compound; system; method; remark; spin-up minus spin-down s-electron count in the atomic PAW sphere [electrons]; p-projected spin density integrated over the atomic PAW sphere [electrons]
amorphous 5:1:6 indium-gallium-zinc oxide; "O atom (neighbours Zn at 1.90 Å (which has 3 O), Zn at 2.00 Å (4 O), In at 2.05 Å (4 O); 2.77 Å from the defect) at an O vacancy with one H 2.7 Å away (charge 0; as H on metal; the missing O was bonded to 1 In and 3 Zn; the metals nearest to the vacant site are Zn at 1.9 Å, Zn at 2.0 Å, In at 2.2 Å, Zn at 2.2 Å and Zn at 3.1 Å)"; LAK on r2SCAN geometries; "a learned potential made the glass; it may ionize in a larger cell; this form is never the stable one in HSE06"; 0.006; 0.022
low-density amorphous InGaZnO4 (4.75 g/cm³); "O atom (neighbours Ga at 1.86 Å (which has 4 O), Ga at 1.87 Å (3 O), Ga at 1.94 Å (4 O); 3.0 Å from the defect) at an O vacancy with two H 3.0 Å away (charge +1; as H2; the missing O was bonded to 1 Ga and 2 Zn; the metals nearest to the vacant site are Ga at 1.8 Å, Zn at 2.6 Å, Zn at 2.8 Å, In at 3.1 Å and Ga at 3.7 Å)"; HSE06 on r2SCAN geometries; "a learned potential made the glass; the structure isn't a minimum in HSE06; this form is never the stable one in HSE06"; 0.005; 0.053